Calculated properties

compound  space group  system  functional  heat of formation [eV/atom]
Ta4NbB4  Immm  -  DFT-PBE  -0.72
SmPt2O4  I4_1/a  -  DFT-PBE  -1.57
SrYb3F8  Pm-3m  -  DFT-HSE06  -3.95
Li2BeSiO4  Pc  -  DFT-r2SCAN  -2.83
TlHfO2F  Pnma  -  r²SCAN+rVV10  -3.03
LiSn2Te3  P-3m1  -  DFT-r2SCAN  -0.46
LiNiMnO4  Imma  -  r²SCAN+U  -1.71
LaPtAs  I4/mmm  -  DFT-PBE  -0.95
ScB3C3  Pm-3n  -  DFT-PBE  0.07
P8S19  R3  -  r²SCAN+D4  -0.04
Sr2La2MoO8  C2/m  -  DFT-r2SCAN  -3.00
Fe3V3Mo2O18  P3  -  r²SCAN+U  -2.00
YBC  Cmcm  -  DFT-HSE06  -0.46
V4FeP3  P6_322  -  DFT-PBE  -0.71
Fr2Ta3O5Cl7  Amm2  spin-restricted  rev-vdW-DF2  -2.25
LiFeRuO4  Imma  -  r²SCAN+U  -1.63
MgNiTc2O6  R3  -  r²SCAN+U  -1.90
CsCo2O4  I-4  -  r²SCAN+U  -1.17
CaRh3Si2  Imma  spin-restricted  DFT-r2SCAN  -0.99
ErPtGe  Pnma  -  DFT-PBE  -1.13
CsC2N3  Ima2  -  DFT-r2SCAN  -0.10
PtSnSe  R3  -  DFT-PBE  -0.56
LuRh(BO3)2  R-3  -  r²SCAN+rVV10  -2.57
Sc3Hf  Pm-3m  -  DFT-PBE  0.08
CdPoO3  Pnma  -  r²SCAN+rVV10  -1.23
CsHgGaF6  Pmmm  -  r²SCAN+rVV10  -2.52
Sr2RhOsO6  I4/m  -  DFT-r2SCAN  -1.97
BeP2O5F2  I2_13  -  r²SCAN+rVV10  -2.62
Ba2MnReO6  R-3m  -  PBE+U  -2.52
LiMgTaO4  Cmcm  -  DFT-HSE06  -2.71
Mg4Mn5(AsO4)6  C2  -  r²SCAN+U  -2.02
CaSi(OH)6  R3  -  r²SCAN+rVV10  -1.82